DFT results

r²SCAN+rVV10 predicts that one HCl molecule in methyl-terminated OSG (SiCOH) with Me/Si ≈ 0.67 (Si27C18O45H54 cell) (transition state with closest guest–host pair H···O at 1.99 Å, in one cell's bottleneck centred 1.39 Å from the nearest atom of the glass without the guest) (remark: the glass is a bond-switching model) has a Bader charge of the molecule of -0.01 e, a bond length in the molecule of 1.300 Å, a largest displacement of an atom of the glass of 2.07 Å, a strain energy of the glass of 0.69 eV and a strain energy that stays once the gas is removed of 0.15 eV.
r²SCAN+rVV10 gives one H2O molecule in amorphous SiO2 structure of typical density obtained via bond-switching moves (single-cell bottleneck in a ring containing 8 silicon and 8 oxygen atoms, center-to-nearest-atom distance 2.4 Å in the pristine glass, closest approach 1.85 Å between H and O, evaluated at the transition state) (remark: the glass is a bond-switching model) a Bader charge of the molecule of -0.02 e, a longest bond length in the molecule of 0.969 Å, a largest displacement of an atom of the glass of 0.28 Å and a strain energy of the glass of 0.22 eV.
r²SCAN+rVV10 predicts that one H2 molecule in Si4O5N2 in non-crystalline form (transition state at the bottleneck of one cell, in a ring of 6 Si, 3 N and 3 O atoms, centered 2.02 Å from the nearest atom of the unperturbed glass, shortest contact H–O 2.31 Å) (remark: a learned potential made the glass) has a Bader charge of the molecule of -0.01 e, a bond length in the molecule of 0.740 Å, a largest displacement of an atom of the glass of 0.34 Å and a strain energy of the glass of 0.19 eV.
r²SCAN+rVV10 gives one triplet O2 molecule in amorphous SiCN:H dielectric whose H atomic fraction is 39% (represented by Si36N22C28H54) (guest stationary in the most stable position of one cell, its centre 2.19 Å from the nearest atom of the empty glass, nearest guest–host pair O–H at 2.48 Å) (remark: the glass is a bond-switching model; the search can miss sites where the gas takes an electron or reacts) a Bader charge of the molecule of -0.05 e, a share of the free molecule's spin that stays on it of 0.98, a bond length in the molecule of 1.226 Å, a largest displacement of an atom of the glass of 0.46 Å and a strain energy of the glass of 0.03 eV.